Calculated properties

orthorhombic scandium chloride Sc$_{2}$Cl$_{3}$ (Pbam, No. 55) by HSE06 -> computed electronic band gap 1.15 eV